According to HISS, a complex of added oxygen and a trivalent silicon center (back-bonded to three C) near the interface in structural model 3 of SiO₂-covered polar-face 4H-SiC (depth 0.7 Å in the 4H-SiC, SiO₂ on Si-face (0001), interface 1) (remark: one site in one model; the site was built around H, so may be tight; a lower structure may be missing; not checked against measurements) has a binding energy (positive if bound) relative to a free O atom (charge 0 before and after) of 4.71 eV, a binding energy (positive if bound) relative to a free O atom (charge -1 before and after) of 6.84 eV, a binding energy (positive if bound) relative to a free O atom (Fermi level at mid-gap of 4H-SiC) of 5.36 eV and a binding energy (positive if bound) relative to a free O atom (Fermi level at the CBM of 4H-SiC) of 6.84 eV.

At the HSE06 level, the nitrogen vacancy with added oxygen near the interface between Si₂N₂O and (001) silicon (in the silicon, 0.2 Å away from interface 1) (remark: one site in one model; not checked against measurements) shows a binding energy (positive if bound) relative to a free O atom (charge 0 before and after) of 7.73 eV and a binding energy (positive if bound) relative to a free O atom (Fermi level at the CBM of Si) of 7.36 eV.